With HSE06 on r2SCAN geometries, we obtain for an O atom (bonded to 1 In and 3 Zn; 3.56 Å from the defect) at an O vacancy (charge +2; the missing O was bonded to 1 In, 1 Ga and 1 Zn; nearest metals Zn at 2.3 Å, In at 3.3 Å, Ga at 3.3 Å and In at 3.6 Å) in amorphous InGaZnO4 of low density (4.75 g/cm³) (remark: such values missed their lab check; a learned potential made the glass) an electric quadrupole coupling constant C_Q of the O-17 nucleus of -4.13 MHz.